DFT results

Task: estimate the DFT (r2SCAN) result for Zr3Al (Pmmn).
Answer: dNN(Zr–Zr) 3.01 angstrom and distance between the nearest zirconium and aluminum atoms 3.03 angstrom

Task: estimate the DFT (r2SCAN) result for Cs3(B12Cl12)I (R-3m).
Answer: calculated Eg 2.70 eV

Task: estimate the DFT (r2SCAN) result for ZrRh4Zn2Ge (P4/mmm).
Answer: 400–700 nm absorption cross section per volume of a sphere in water in the small-particle limit 11 μm²/μm³ and 700–1350 nm absorption cross section per volume of a sphere in water in the small-particle limit 4.3 μm²/μm³

Q: What does DFT (r2SCAN) give for Sc2NiIrIn4 (Amm2)?
A: The imaginary part of the interband dielectric function at 3 eV is 13 and the imaginary part of the interband dielectric function at 5 eV is 8.6.

Task: estimate the DFT (r2SCAN) result for Ca3Ir2Zn9 (Immm).
Answer: 400–700 nm absorption cross section per volume of a sphere in water in the small-particle limit 23 μm²/μm³ and 700–1350 nm absorption cross section per volume of a sphere in water in the small-particle limit 4.4 μm²/μm³

Q: What does DFT (r2SCAN) give for Hf3FeGe3 (C2/m)?
A: The formation energy per atom is -0.60 eV/atom.

Task: estimate the DFT (r2SCAN) result for La3AgN3 (P4/mmm).
Answer: 2p orbital population per N atom (occupied states) 4.0 and centre of gravity of the occupied N 2p states with respect to the Fermi energy -2.72 eV

Q: What does DFT (r2SCAN) give for Sr3Ga2Al4 (P-6m2)?
A: The average atomic basin volume of strontium from Bader analysis is 21.3 Å^3, the average atomic basin volume of gallium from Bader analysis is 33.8 Å^3 and the average atomic basin volume of aluminum from Bader analysis is 28.5 Å^3.

Task: estimate the r²SCAN shifted to the HSE06 gap result for AlAsO4 (P21).
Answer: direct absorption edge (α = 1 μm⁻¹) 7.30 eV, calculated offset of the absorption onset above the band gap 1.02 eV, direct absorption edge (α = 10 μm⁻¹) 7.60 eV, α at 589 nm (direct transitions only) 0.00 per μm and ideal solar cell efficiency for a 0.5 μm thick absorber with direct absorption only 0.0 %

Q: What does DFT (r2SCAN) give for Sr2RuPt3Ge4 (P-4m2)?
A: The 4d orbital population per Ru atom (occupied states) is 7.6, the centre of gravity of the occupied Ru 4d states with respect to the Fermi energy is -2.19 eV, the 5d orbital population per Pt atom (occupied states) is 9.0, the centre of gravity of the occupied Pt 5d states with respect to the Fermi energy is -3.90 eV, the 4s orbital population per Ge atom (occupied states) is 1.5 and the centre of gravity of the occupied Ge 4s states with respect to the Fermi energy is -9.03 eV.

Q: What does DFT (r2SCAN) give for KLiTcF6 (P-31c)?
A: The formation energy per atom is -2.83 eV/atom.

Q: What does r²SCAN+rVV10 give for K2C6O4Br2·2H2O (P21/c)?
A: The energy separation between the two highest valence bands is 0.00 eV.

Q: What does DFT (r2SCAN) give for ZnBeGe2N4 (I-4)?
A: The 2p orbital population per N atom (occupied states) is 4.4 and the VBM-referenced center of mass of the occupied N 2p partial DOS is -3.19 eV.

Q: What does DFT (r2SCAN) give for Ce2Ni7-type Th2Co7?
A: The average net Bader charge per Th atom is 1.39 e and the average net Bader charge per Co atom is -0.40 e.

Q: What does DFT (r2SCAN) give for Rh3IrCu (P-1)?
A: The average net Bader charge per Rh atom is -0.03 e, the average net Bader charge per Ir atom is -0.17 e and the average net Bader charge per Cu atom is 0.26 e.

Q: What does DFT (r2SCAN) give for LaSc2Ag (P4/mmm)?
A: The d ln μ/d ln V of the magnetic moment μ is 0.35 and the B is 49.9 GPa.

Q: What does DFT (r2SCAN) give for YIrSbO (P4/nmm)?
A: The 400–700 nm absorption cross section per volume of a sphere in water in the small-particle limit is 13 μm²/μm³ and the 700–1350 nm absorption cross section per volume of a sphere in water in the small-particle limit is 5.7 μm²/μm³.

Q: What does r²SCAN+rVV10 give for LiNbI6 (C2/m)?
A: The formation energy per atom is -0.69 eV/atom.

Q: What does DFT (r2SCAN) give for LaZn2 (Fd-3m)?
A: The color coordinate L* is 86, the a* coordinate in CIELAB color space is 2, the CIELAB yellow-blue coordinate b* is 1 and the C* (CIELAB color) is 2.

Q: What does DFT (r2SCAN) give for YScPd4Zn2 (R-3m)?
A: The V/N is 17.0 A^3/atom.

Q: What does DFT (r2SCAN) give for AgSiF5 (C2/c)?
A: The average atomic basin volume of silver from Bader analysis is 19.4 Å^3, the average atomic basin volume of silicon from Bader analysis is 2.3 Å^3 and the average atomic basin volume of fluorine from Bader analysis is 13.3 Å^3.

Q: What does DFT (r2SCAN) give for Cu3GeSe4 (I-42m)?
A: The distance between the nearest copper and selenium atoms is 2.38 angstrom and the distance between the nearest germanium and selenium atoms is 2.41 angstrom.

Q: What does DFT (r2SCAN) give for LiMoO2(PO4) (P21/c)?
A: The K0 is 60 GPa.

Task: estimate the DFT (r2SCAN) result for TiAlSb (I4/mmm).
Answer: ρλ figure of merit along the worst transport axis 67.7 ×10⁻¹⁶ Ω m²